Computed values

According to HSE06 ΔSCF on r2SCAN+rVV10 geometries, an O atom (bonded to Mo, and to Hf of the surface; one of 2 alike) of intact adsorbed MoO2Cl2 on amorphous HfO<sub>2</sub> with 6.7 F atoms/nm² (surface coverage 0.84 nm⁻²) (remark: not checked against measurements; one small patch, and a learned potential made the glass; the surface is metastable, as it has a lower form; at best metastable, as a reacted form is lower; less sure, as electrons probably drifted into a level that the hole pulls down) has a core-level O 1s binding-energy shift (relative to O bonded to Mo in gaseous MoO2Cl2) of -0.16 eV.
At the PBEsol ΔSCF on HSE06 geometries level, an O atom (bonded to 3 Zr at 2.00 to 2.22 Å; 2.2 Å from the defect's centre; 5.2 Å into the amorphous Hf0.5Zr0.5O2 from the interface) at an O vacancy (charge -2; 5.6 Å into the amorphous Hf0.5Zr0.5O2 from the interface) in a stack of a-Hf<sub>0.5</sub>Zr<sub>0.5</sub>O<sub>2</sub> on a-SiO<sub>2</sub> (remark: atoms' shifts narrowly missed their lab check; one small model of the interface; includes a wider rearrangement of the stack) shows a core-level O 1s binding-energy shift (relative to the same atom without the defect) of -0.45 eV, an initial-state part of the O 1s shift (relative to the same atom without the defect) of -0.25 eV and a final-state (screening) part of the O 1s shift (relative to the same atom without the defect) of -0.20 eV.
According to one-shot HSE06 on r2SCAN+rVV10 orbitals and geometries, a substrate-free film of 6 cation layers cut parallel to (001) from crystalline SnO<sub>2</sub> of the α-PbO<sub>2</sub> structure type (Pbcn) (Miller indices referred to a 4.7 × 5.7 × 5.2 Å cell, 2×1 surface cell, 3 HF adsorbed per 54 Å² cell on each surface) (remark: not checked against measurements; sensitive to the arrangement of H) has a change in ionisation energy from the bare film (from the bulk band edge, mean of both faces) of 0.67 eV.
At the DFT-r2SCAN level, strontium-doped Hf<sub>0.5</sub>Zr<sub>0.5</sub>O<sub>2</sub>, antipolar orthorhombic phase (Pbca), 3.12% of cation sites doped, 1.56% of oxygen sites vacant as compensation (0% biaxial strain relative to the polar phase's (111) plane, lowest-energy orientation for this phase, one Zr<sub>16</sub>Hf<sub>15</sub>SrO<sub>63</sub> SQS cell) (remark: not checked against measurements) shows a shortest edge of the pseudocubic cell of 5.047 Å, a middle edge of the pseudocubic cell of 5.108 Å and a longest edge of the pseudocubic cell of 5.271 Å.